First-principles data

low-density a-InGaZnO4 model with ρ = 4.75 g·cm⁻³, O atom (of a hydroxyl; neighbours Zn at 1.94 Å (which has 4 O), Zn at 2.13 Å (3 O), In at 2.17 Å (6 O); H at 0.972 Å; 0.97 Å from the defect) at interstitial H (charge -1; as a hydroxyl; nearest metals Zn at 2.4 Å, In at 2.5 Å, Zn at 2.5 Å, Zn at 2.9 Å and Ga at 3.1 Å); HSE06 on r2SCAN geometries (remark: such values missed their lab check; a learned potential made the glass; metals trap two of the electrons, and in HSE06 such forms are almost never as stable as charge +1); electric quadrupole coupling constant C_Q of the O-17 nucleus -6.07 MHz; EFG tensor asymmetry 0.49
amorphous phase of In-Ga-Zn-O with 1:1:2 cation stoichiometry, O atom (bonded to 1 Ga and 2 Zn; 3.18 Å from the defect) at interstitial H (charge -1; as a hydroxyl; nearest metals Zn at 2.3 Å, Zn at 2.4 Å, In at 2.5 Å, Ga at 2.6 Å and Ga at 2.8 Å); HSE06 on r2SCAN geometries (remark: such values missed their lab check; a learned potential made the glass; it may ionize in a larger cell; metals trap two of the electrons, and in HSE06 such forms are almost never as stable as charge +1; the sign means little, as η is near 1); electric quadrupole coupling constant C_Q of the O-17 nucleus 4.11 MHz
amorphous indium-gallium oxide (1:1 In:Ga), O atom (bonded to 1 In and 2 Ga; to 2 In and 2 Ga without the defect; 1.91 Å from the defect) at an O vacancy (charge +2; the missing O was bonded to 1 In and 2 Ga; nearest metals Ga at 2.3 Å, Ga at 2.3 Å, Ga at 2.6 Å, Ga at 2.8 Å and In at 3.1 Å); r2SCAN (remark: such values missed their lab check; a learned potential made the glass); electric quadrupole coupling constant C_Q of the O-17 nucleus 4.88 MHz; EFG tensor asymmetry 0.63
amorphous gallium-zinc oxide (2:1 Ga:Zn), O atom (bonded to 1 Ga and 2 Zn; 3.65 Å from the defect) at an O vacancy holding one H (charge -1; as H on metal; the missing O was bonded to 2 Ga and 1 Zn; nearest metals Ga at 1.3 Å, Ga at 2.0 Å, Zn at 2.1 Å, Ga at 3.1 Å and Ga at 3.3 Å); r2SCAN (remark: such values missed their lab check; a learned potential made the glass; metals trap two of the electrons, and in HSE06 such forms are almost never as stable as charge +1); electric quadrupole coupling constant C_Q of the O-17 nucleus 5.48 MHz; EFG tensor asymmetry 0.88